1. SnTaNbO6 in Cm, (010) surface, 5.8 Å film: LDA calculated band gap 2.79 eV